First-principles data

Ge-O bond scission by aqueous HF2⁻ in GeF3-OSi(OH)3 (a model cluster for Ge silicate), 3 extra explicit H2O, [etchant] = 1 M, associative pathway
functional: ωB97M-V/SMD//B3LYP-D4
remark: this method missed its lab check
ΔE_el (separated reactants → INT1 adduct): -140.1 kJ/mol
electronic energy of TS2 (Ge–O bond formation) relative to separated reactants: -127.0 kJ/mol
relative electronic energy of the second intermediate (adduct, separated reactants set to zero): -166.0 kJ/mol
third transition-state electronic energy for 3 hydrogen transfers, referenced to infinitely separated reactants: -143.5 kJ/mol
ΔE(IM3, adduct) relative to separated reactants: -148.1 kJ/mol
electronic energy change from the isolated reactants to the fourth TS (cleavage of the germanium–oxygen bond): -121.0 kJ/mol

cleavage of the Si–Si bond in the Si cluster model SiF3-SiH(SiH3)2 by aqueous F⁻, 3 extra explicit H2O, [etchant] = 1 M, associative pathway
functional: ωB97M-V/SMD//B3LYP-D4
remark: this method missed its lab check
ΔE_el (separated reactants → INT1 adduct): -100.7 kJ/mol
electronic energy of TS2 (Si–O bond formation) relative to separated reactants: -83.4 kJ/mol
relative electronic energy of the second intermediate (adduct, separated reactants set to zero): -97.2 kJ/mol
electronic energy of the third transition state relative to the separated reactants (Si-Si breaks): -51.5 kJ/mol
ΔE_elec of I3 relative to the reactant asymptote, bond broken and new group on the central atom: -62.1 kJ/mol
E(TS4) − E(separated reactants), 2 H transfers: -57.9 kJ/mol